{"formula": "Pm-3m LaSn3(110) on Imma MgB7(010)", "xc": "r2SCAN+rVV10", "remark": "this method failed a lab check: work of separation", "ideal work of separation (W_sep) [J m⁻²]": 1.96}
{"formula": "BaS (100)/SnO2 (100)", "xc": "r2SCAN+rVV10 with HSE06 band edges", "valence band discontinuity ΔEv (positive if higher in BaS) [eV]": 2.38, "conduction band discontinuity ΔEc (positive if higher in BaS) [eV]": 2.59}